Simulation summary

## AlCu (space group P21/m, no. 11)
r²SCAN results
states at the Fermi level: 0.21 per eV per atom

## YGe2 (space group Cmmm, no. 65)
r²SCAN results
states at the Fermi level: 0.39 per eV per atom

## AgCuPd2Sc4 (space group R-3m, no. 166)
r²SCAN results
states at the Fermi level: 0.70 per eV per atom

## Ir6Mg5Si (space group Immm, no. 71)
r²SCAN results
states at the Fermi level: 0.39 per eV per atom

## CrMgSe2 (space group P4/mmm, no. 123)
r²SCAN results
states at the Fermi level: 0.20 per eV per atom

## Co4Fe3Ge2 (space group P-3m1, no. 164)
r²SCAN results
states at the Fermi level: 0.53 per eV per atom

## Y2InSe (space group R-3m)
r2SCAN+rVV10 results
states at the Fermi level: 0.42 per eV per atom

## AuPtBaAs2 (space group P4/nmm, no. 129)
r²SCAN results
states at the Fermi level: 0.27 per eV per atom

## Pt9Ni2Fe (space group P4/mmm, no. 123)
r²SCAN results
states at the Fermi level: 1.15 per eV per atom

## CaNbN2 (space group R-3m)
r²SCAN results
states at the Fermi level: 0.41 per eV per atom

## Ru2WP (space group P4/mmm, no. 123)
r²SCAN results
states at the Fermi level: 0.39 per eV per atom

## Ti2Be17 (space group P63/mmc)
r²SCAN results
states at the Fermi level: 0.17 per eV per atom

## Sr2NiSi2 (space group C2/m)
r²SCAN results
states at the Fermi level: 0.57 per eV per atom

## RuCoLaO6 (space group P312, no. 149)
r2SCAN+U results
states at the Fermi level: 0.42 per eV per atom

## PtHf3C (space group Cmcm, no. 63)
r²SCAN results
states at the Fermi level: 0.47 per eV per atom

## Ga2Ag9Sr3 (space group Immm, no. 71)
r²SCAN results
states at the Fermi level: 0.40 per eV per atom

## Sn2AgRh2 (space group P4/mbm, no. 127)
r²SCAN results
states at the Fermi level: 0.32 per eV per atom

## AlMoSb (space group I4mm, no. 107)
r²SCAN results
states at the Fermi level: 0.094 per eV per atom

## CrPd2Te6 (space group C2/m, no. 12)
r2SCAN+rVV10 results
states at the Fermi level: 0.32 per eV per atom

## V3Ge (space group P4/mmm, no. 123)
r²SCAN results
states at the Fermi level: 0.90 per eV per atom

## Au6AgMn2 (space group C2/m, no. 12)
r²SCAN results
states at the Fermi level: 0.29 per eV per atom

## SnAl2Rb2Si (space group P4mm, no. 99)
r²SCAN results
states at the Fermi level: 0.16 per eV per atom

## MgSc3N (space group C2/m, no. 12)
r²SCAN results
states at the Fermi level: 0.75 per eV per atom

## Al4IrYSi2 (space group P4/mmm, no. 123)
r²SCAN results
states at the Fermi level: 0.27 per eV per atom